DFT-r2SCAN predicts that chromium iron boride (Cr$_{3}$FeB$_{2}$) (F222, no. 22) has a magnetization M of 0.38 Bohr magnetons per atom.
DFT-r2SCAN gives LiCa$_{2}$Ir$_{2}$ intermetallic (C2/c, no. 15) a magnetization M of 0.00 Bohr magnetons per atom.
DFT-r2SCAN gives thallium iron selenide (Tl$_{2}$FeSe$_{2}$) (C2/m, no. 12) a magnetization M of 0.00 Bohr magnetons per atom.
BEEF-vdW predicts that CaEuNH (P6$_{3}$mc, no. 186) (remark: the magnetic order is undecided) has a magnetization M of 1.75 Bohr magnetons per atom.
DFT-r2SCAN predicts that La$_{13}$Rh$_{4}$Sb$_{9}$Te$_{4}$ (R3, no. 146) has a magnetization M of 0.00 Bohr magnetons per atom.
r2SCAN+U predicts that rubidium chromium oxide (RbCr$_{3}$O$_{8}$) (C2/m, no. 12) has a magnetization M of 0.00 Bohr magnetons per atom.
r2SCAN+rVV10 gives Ra2ZnSb2 (Ibam) a magnetization M of 0.00 Bohr magnetons per atom.
DFT-r2SCAN predicts that CsMoO$_{2}$F$_{3}$ (Imma, no. 74) has a magnetization M of 0.00 Bohr magnetons per atom.
DFT-r2SCAN gives lithium yttrium germanide (Li$_{2}$YGe) (Fm$\bar{3}$m, no. 225) a magnetization M of 0.00 Bohr magnetons per atom.
DFT-r2SCAN predicts that vanadium iodide (VI$_{2}$) (Pnnm, no. 58) has a magnetization M of 1.00 Bohr magnetons per atom.
DFT-r2SCAN gives yttrium manganese iron oxide (YMnFeO$_{4}$) (P2$_{1}$/m, no. 11) a magnetization M of 0.00 Bohr magnetons per atom.
DFT-r2SCAN predicts that Gd$_{2}$NH$_{3}$ (P$\bar{3}$m1, no. 164) has a magnetization M of 2.33 Bohr magnetons per atom.
DFT-r2SCAN predicts that DyTl intermetallic (Pm$\bar{3}$m, no. 221) (remark: 4f moments left out) has a magnetization M of 0.00 Bohr magnetons per atom.
DFT-r2SCAN predicts that NiTeSe (P213) has a magnetization M of 0.00 Bohr magnetons per atom.
DFT-r2SCAN predicts that lutetium manganese copper carbide (Lu$_{10}$Mn$_{12}$CuC$_{18}$) (I$\bar{4}$3m, no. 217) has a magnetization M of 0.00 Bohr magnetons per atom.
DFT-r2SCAN predicts that LiTaN2 (Fd-3m) has a magnetization M of 0.00 Bohr magnetons per atom.
r2SCAN+rVV10 predicts that K2Ni5P5 (I4/m) has a magnetization M of 0.00 Bohr magnetons per atom.
r2SCAN+U gives nickel oxide (Ni$_{13}$O$_{14}$) (R$\bar{3}$, no. 148) a magnetization M of 0.00 Bohr magnetons per atom.
r2SCAN+rVV10 gives GdBiTe3 (R3m) a magnetization M of 0.00 Bohr magnetons per atom.
DFT-PBE gives scandium cobalt silicide (Sc$_{2}$Co$_{3}$Si) (P6$_{3}$/mmc, no. 194) a magnetization M of 0.00 Bohr magnetons per atom.
DFT-r2SCAN predicts that potassium magnesium silicide (K$_{6}$MgSi$_{8}$) (R$\bar{3}$c, no. 167) has a magnetization M of 0.00 Bohr magnetons per atom.
DFT-HSE06 predicts that LaReO$_{2}$N$_{2}$ (C2/c, no. 15) has a magnetization M of 0.00 Bohr magnetons per atom.
DFT-r2SCAN gives lithium zinc vanadate (I-4) a magnetization M of 0.00 Bohr magnetons per atom.
DFT-r2SCAN gives cesium mercury nickel chloride (Cs$_{2}$HgNiCl$_{6}$) (I4/mmm, no. 139) a magnetization M of 0.00 Bohr magnetons per atom.
DFT-r2SCAN gives CoAlSi (P4mm) a magnetization M of 0.00 Bohr magnetons per atom.
r2SCAN+rVV10 predicts that barium tin sulfide (Ba$_{3}$SnS$_{4}$) (Pm$\bar{3}$m, no. 221) has a magnetization M of 0.00 Bohr magnetons per atom.
r2SCAN+rVV10 gives CsPbClF$_{2}$ (P4/mbm, no. 127) a magnetization M of 0.00 Bohr magnetons per atom.
r2SCAN+rVV10 predicts that PoO2 (Fm-3m) has a magnetization M of 0.00 Bohr magnetons per atom.
r2SCAN+rVV10 predicts that potassium manganese iodide (K$_{2}$MnI$_{6}$) (P2$_{1}$/c, no. 14) has a magnetization M of 0.33 Bohr magnetons per atom.
DFT-r2SCAN gives rubidium molybdenum bromide (Rb$_{3}$Mo$_{2}$Br$_{9}$) (R3m, no. 160) a magnetization M of 0.00 Bohr magnetons per atom.
DFT-r2SCAN predicts that lithium magnesium hafnium oxide (Li$_{2}$MgHfO$_{4}$) (P2/m, no. 10) has a magnetization M of 0.00 Bohr magnetons per atom.
DFT-PBEsol predicts that CuAuSn$_{2}$ intermetallic (P$\bar{3}$m1, no. 164) has a magnetization M of 0.00 Bohr magnetons per atom.